Calculated properties

Crystal & Case & Theory & Remark & NQCC C_Q for ¹⁷O [MHz] & EFG tensor asymmetry \\
\hline
InGaZnO4 quenched into the amorphous state at 3 K ps⁻¹ & O atom (bonded to 1 In, 1 Ga and 2 Zn at 1.88 to 2.57 Å), non-defective cell, melt-quench realization 8 & r²SCAN & such values missed their lab check; a learned potential made the glass & 3.89 & 0.50 \\